First-principles data

formula, space group, system, theory, remark, result
amorphous In-Ga-O with In:Ga = 1:2, -, "O atom (bonded to 1 In and 2 Ga; 3.98 Å from the defect) at interstitial H (charge +1; as a hydroxyl; nearest metals Ga at 2.6 Å, Ga at 2.6 Å, Ga at 2.7 Å, Ga at 3.1 Å and In at 3.3 Å)", r2SCAN meta-GGA, "not checked against measurements; a learned potential made the glass; includes a lasting rearrangement of the glass; without the cell's charged background, about 0.2 eV higher per unit of positive charge; with the core hole its sign may differ", initial-state chemical shift of the O 1s binding energy from its mean in the defect-free film -0.56 eV; initial-state O 1s core-level binding energy shift relative to the same atom in the defect-free structure 0.11 eV
bond cleavage in ScI3* yielding ScI2* and I* on the Al/Sc-terminated (111) facet of Al3Sc decorated with Sc adatoms at 10.3 nm⁻², -, 1.16 nm² cell, harmonic transition-state theory on RPBE//rev-vdW-DF2, "an adsorbed state may be short-lived; it may split as it lands; the saddle has no imaginary mode on a rigid slab; may include the slab's own magnetism; may be too fast, as any rise to the separated fragments isn't counted", base-10 logarithm of the forward reaction rate constant in s⁻¹ at 200 °C 7.7; base-10 logarithm of the forward reaction rate constant in s⁻¹ at 300 °C 8.6; base-10 logarithm of the forward reaction rate constant in s⁻¹ at 400 °C 9.2
surface reaction HCHO(ads) → CH2(ads) + O(ads) on Cp-covered Rh(111) (1.9 Cp nm⁻²), -, 1.57 nm² cell, RPBE//rev-vdW-DF2, -, activation energy (Ea) relative to the adsorbed reactant state 1.11 eV; activation energy of the reverse reaction from the separately adsorbed products 1.25 eV
m-HfO2, -, "W–Sr defect pair (WHf–SrHf), charge -1, spin 1/2, about C1 symmetry", r²SCAN on HSE06 geometries, -, integrated spin density summed over all Hf sites 0.04 electrons; integrated spin density summed over all O sites 0.24 electrons; integrated spin density summed over all Sr sites 0.00 electrons; integrated spin density summed over all W sites 0.72 electrons
reaction RuCp2* → Ru(Cp)* + (Cp)* on Al-terminated RuAl(100) precovered with 2.5 (Cp) per nm², -, 1.61 nm² cell, optB88-vdW//rev-vdW-DF2, "the same calculation in rev-vdW-DF2 missed its lab check on clean surfaces' barriers; only an estimate, as no saddle converged; the clean surface's value is doubtful", "change in apparent activation energy relative to the clean surface, both measured from the gas phase 0.89 eV"
wurtzite GaN, P63mc, "Zn on Ga's site next to interstitial F, in its lowest form at each charge", DD-r²SCAN, not checked against measurements, "relaxation volume for q = -1, EF at the VBM 11.5 Å^3; relaxation volume (charge state -1, electron reservoir at the CBM) 5.5 Å^3; change in formation energy per unit tensile biaxial strain in the (001) plane for charge state -1 with the Fermi level at the valence band maximum -145 meV/%; strain sensitivity of the defect formation energy under [100] uniaxial tensile stress, signed minimum over orientations (q = -1, Fermi level at VBM) -54 meV/%; formation energy change per unit tensile strain under [100] uniaxial stress, highest value over orientations, q = -1, EF at the valence band maximum -46 meV/%"
oxygen vacancy near the interface of (1-100)-oriented GaN with SiO2, -, "1.5 Å into the amorphous SiO2 from interface 1, at a site bonded to 2 Si", HSE06 hybrid DFT, one site in one model; the defect moves or rebonds away from this site; this method missed its lab check; includes rebonding, configuration-coordinate difference ΔQ between the +2 and 0 charge states 11.0 amu^½ Å
WC, "P-6m2, #187", "Fe impurity, rich limits set by the pure elements or spontaneous vacancies, ignoring other compounds", r2SCAN meta-GGA, not checked against measurements, "activation energy for interstitial diffusion at equilibrium under W-rich conditions, referenced to the most stable site 6.89 eV; activation energy for interstitial diffusion at equilibrium under C-rich conditions, referenced to the most stable site 7.35 eV"
gaseous Pt(OH)(dmap), -, name: (1-dimethylamino-2-propoxo)(hydroxo)platinum, ωB97M-V without VV10//ωB97X-D3(BJ), not checked against measurements, rotationally averaged electronic polarisability in the static limit 17.4 Å^3
interstitial H in non-crystalline In-Ga oxide of metal ratio In:Ga = 1:1, -, mean over samples, r²SCAN + transition-state theory, "a learned potential made the glass; the activation energy is too high, to judge by measurements", "log₁₀ Dq (cm² s⁻¹), q = +1, at 100 °C -18.7; log₁₀ Dq (cm² s⁻¹), q = +1, at 200 °C -15.0; log₁₀ Dq (cm² s⁻¹), q = +1, at 300 °C -12.7; log₁₀ Dq (cm² s⁻¹), q = +1, at 400 °C -11.0"
zinc-blende CdTe, "F-43m, #216", "Na–Cl defect pair (NaCd–ClTe), charge 0, atom: Cl with 1 Na at 2.69 Å and 3 Cd at 2.86 to 2.88 Å, part of the defect", HSE06 ΔSCF on r²SCAN geometries, "such values missed their lab check, which had only other elements", Cl 2p core-level shift with respect to Cl_Te in the +1 charge state -0.08 eV
O vacancy with 2 N in place of 2 O beside it near the interface of amorphous SiO2 on β-Ga2O3(-201), -, 1.0 Å into the β-Ga2O3 from interface 1, r2SCAN meta-GGA, one site in one model; the defect moves or rebonds away from this site; includes a wider rearrangement of the stack; not checked against measurements, passivation reaction energy (negative if exothermic) exchanging atoms with N2 molecules and O2 molecules (Fermi level at mid-gap of β-Ga2O3) 5.99 eV
amorphous In-Zn-O with In:Zn = 5:1, -, "O atom (of a hydroxyl; neighbours In at 2.24 Å (which has 6 O), In at 2.37 Å (6 O), In at 2.46 Å (6 O); H at 0.971 Å; 0.97 Å from the defect) at interstitial H (charge +1; as a hydroxyl; nearest metals In at 2.7 Å, Zn at 2.7 Å, In at 2.8 Å, In at 2.9 Å and In at 3.2 Å)", LAK with a full core hole on r²SCAN geometries, such values missed their lab check; a learned potential made the glass; includes a lasting rearrangement of the glass, oxygen K-edge absorption threshold shift ΔE relative to the same atom in the absence of the defect 1.29 eV; O K-edge XAS centroid shift vs. the same atom in the defect-free structure 0.84 eV
SiC, F-43m, "interstitial B at the C core of the Lomer edge dislocation, Burgers vector 1/2⟨110⟩, line along ⟨110⟩, glide plane (001), core structure: 5/7 ring, one defect per 12.3 Å of line", HSE06 on r²SCAN geometries, the same calculation in r2SCAN missed its lab check in Si; the crystal between the cell's cores is strongly sheared, "Eb to the dislocation (Eb > 0 attractive), EF at midgap, q_core = +1, q_bulk = +3 3.01 eV; dislocation binding energy of the defect with charge +1, positive if attractive 3.75 eV"
hexagonal La2O3, -, "Co on the La site (CoLa), net spin 2 μB at charge -2 and 1 μB at charge -3", HSE06 hybrid DFT, it has rearranged away from the named sites; a lower electronic state was found; such energies were too low in their lab check, vertical photoionization energy for electron emission from charge state -3 1.40 eV
reaction Mo(C6H6)* → Mo(cyclo[CCHCHCHCHCH])* + H* on Mo(321), -, -, RPBE//rev-vdW-DF2, "an adsorbate's ring lies on the surface, and has nearly left its metal; the barrier may be too low, as DFT didn't follow the whole path", activation energy (Ea) relative to the adsorbed reactant state 0.81 eV
amorphous InGaZnO4 with 6.9 OH per nm², -, "Zr atom (in C12H33N4Zr; bonded to 4 N, and to 2 O of the surface) of reacted Zr(NEtMe)4 (turned into C12H33N4Zr (with H from the slab, on Ga and O)), coverage 0.43 per nm²", PBEsol ΔSCF on r²SCAN+rVV10 geometries, "its lab check passed, but had no case like this; one small patch, and a learned potential made the glass; the surface is metastable, as it has a lower form; its calibration, in a metal, may not carry over; other products may be lower; less sure for a transition metal in a compound", "Zr 3d5/2 BE (vs. E_vac of the adsorbate-free surface, one-point calibration to experiment) 185.02 eV"
stibnite (Sb2S3), -, interstitial Al (Al_i), r²SCAN+rVV10, -, Bader charge of the Al atom in charge state +3 2.36 e; Bader charge of the Al atom in charge state +1 2.25 e
θ-Al2O3, C2/m, "vacancy of O next to a vacancy of O, charge -1, spin 1/2, on the O site with 3 Al at a mean 1.83 Å and the O site with 3 Al at a mean 1.79 Å, about C1 symmetry, nucleus: O with 4 Al at 1.79 to 2.07 Å, 2.07 Å from the atom with the most spin", DD-PBE0 on HSE06 geometries, -, isotropic hyperfine interaction with the oxygen-17 nucleus -38.4 MHz; ¹⁷O dipolar hyperfine coupling T (A∥ = a_iso + 2T) -4.63 MHz; ¹⁷O quadrupolar coupling constant CQ -1.71 MHz; ∫(ρ↑ − ρ↓) dV over the atom's Voronoi cell 0.034 electrons
clean silicon (111) surface with a 2×2 array of adatoms, -, "reaction SbCl3(g) → SbCl2* + Cl* (dissociative adsorption; SbCl2 goes to the Si rest atom and Cl to the Si adatom) at an adatom and the nearest rest atom (bare Si and bare Si), 1.54 nm² cell", RPBE//r²SCAN+rVV10, r2SCAN+rVV10 missed its lab check on barriers; other bonds change too, reverse barrier 1.07 eV
an extra Mo atom in amorphous MgSiO3, -, "charge +3, Fermi level at mid-gap, mean over cells' lowest sites", r2SCAN meta-GGA, not checked against measurements; a learned potential made the glass, dissolution energy relative to bulk Mo 2.95 eV; E_sol (ref. free Mo atom) -2.67 eV
elementary step Co(CO)3(NO)* ⟶ Co(CO)3* + NO* on CoSi2(111) (Si termination) precovered with 5.4 CH3/nm², -, 1.12 nm² cell, rev-vdW-DF2, this method missed its lab check on clean surfaces' barriers; the surface itself rearranges; any barrier to entering the layer is left out, energy of the activated complex relative to the reactant in the gas phase -0.62 eV
clean (110) face of GeO2 in the tetragonal rutile structure, -, "etch step CH3F(g) → CH3 (on 1 O) + F (on 1 Ge) (CH3F breaking its C-F bond), 1.07 nm² cell", r²SCAN+rVV10, sensitive to the slab's thickness, zero-point vibrational energy (ZPVE) correction to the barrier height from the adsorbed state -0.08 eV; zero-point energy correction to the TS energy with respect to the isolated reactants -0.02 eV; ΔZPE_ads (before reaction) 0.06 eV; ZPE correction to the reaction energy (separated reactants → product) 0.07 eV
the reaction Ru(CH3)Cp(CO)2* → RuCp(CO)2* + CH3* on Ru(0001) precovered with 1.9 (Cp) per nm², -, 1.59 nm² cell, rev-vdW-DF2, -, "Ru-C bond length in the transition state (breaking bond) 2.46 Å; imaginary frequency of the transition state (magnitude, rigid slab) 365 cm-1; net adsorbate charge at the transition state from Bader analysis -1.24 e; ZPE(TS) − ZPE(reactant state) -0.10 eV"
Al4Sb3As, "P-43m, #215", "Ir on the Al site (IrAl), an ordered alloy, with the pure elements as reservoirs", r²SCAN+rVV10 with HSE06 band edges, a lower state may be missing; not checked against measurements, defect formation energy at mid-gap 2.34 eV; equilibrium charge state for a mid-gap Fermi level 0.00 e
Si-N bond breaking by H2O at the SiF2-NH site of the silicon nitride ring model SiF2NH(SiH2NH) in water, -, "3 further explicit waters, in pure water, associative path", DLPNO-CCSD(T)/CBS//B3LYP-D4 plus ωB97M-V/SMD solvation, this method missed its lab check; ωB97M-V's Si-N barriers are far below those from measured etch rates, maximum Gibbs energy rise from the reactants or any minimum to a later transition state at 25 °C 36.1 kJ/mol; decadic logarithm of the Eyring–Polanyi rate per bond in s⁻¹ at 25 °C in neat water 6.5
amorphous 2:2:1 indium-gallium-zinc oxide, -, "In atom (bonded to 6 O; to 5 O without the defect; 3.56 Å from the defect) at interstitial H (charge -1; as a hydroxyl; nearest metals In at 2.6 Å, Ga at 2.7 Å, In at 2.8 Å, Ga at 2.8 Å and In at 2.8 Å)", LAK on r²SCAN geometries, "such values missed their lab check, which had only other elements; a learned potential made the glass; metals trap two of the electrons, and in HSE06 such forms are almost never as stable as charge +1; includes a lasting rearrangement of the glass; the sign means little, as η is near 1", indium-115 quadrupolar coupling C_Q -155 MHz
α-Co, -, "migration of the Pt_Co–Va_Co pair, path: the lowest for long-range travel", RPBE, -, barrier height for migration 1.06 eV
ferroelectric orthorhombic Hf0.5Zr0.5O2 (space group Pca21) with 3.12% of the anion sites occupied by N and 3.12% by F, -, "stress-free, one quasi-random Hf16Zr16O60N2F2 cell", DFT (PBEsol), not checked against measurements, average ion-clamped dielectric constant ε∞ 5.36
HF2⁻ pathway for Si–O cleavage of the SiO_xN_y model cluster Si(OH)3-OSi(NH2)3 in water, -, "3 further explicit waters, etchant at 1 mol/L, associative path", r²SCAN-D4/SMD//B3LYP-D4, this method missed its lab check; the change with temperature is unreliable, log10 of the per-bond transition state theory rate in s⁻¹ at 80 °C in 1 M etchant 5.9
amorphous 4:2:3 indium-gallium-zinc oxide, -, "Zn atom (with a share of the trapped electrons; neighbours O at 1.94 and 2.05 Å; H at 1.69 Å; nearest metal Ga at 2.46 Å; 1.45 Å from the defect) at an O vacancy with one H 2.2 Å away (charge -1; as H on metal; the missing O was bonded to 1 In, 1 Ga and 2 Zn; the metals nearest to the vacant site are Zn at 1.4 Å, Ga at 1.5 Å, Zn at 2.0 Å, In at 2.4 Å and Zn at 3.4 Å)", LAK ΔSCF on r²SCAN geometries, "not checked against measurements; a learned potential made the glass; it may ionize in a larger cell; metals trap two of the electrons, and in HSE06 such forms are almost never as stable as charge +1; without the cell's charged background, about 0.2 eV higher per unit of positive charge", core-electron binding energy shift ΔCEBE of Zn 2p from the Zn mean in the defect-free film 0.07 eV
gaseous Zr(NMe2)2(OSiH3), -, name: bis(dimethylamido)(siloxo)zirconium, ωB97M-V//ωB97X-D3(BJ), not checked against measurements, EA (adiabatic) 0.32 eV